DFT results

## Zn5Se3Te2 in Imm2
PBEsol results
remark: without LO-TO splitting
top optical phonon: 224 cm⁻¹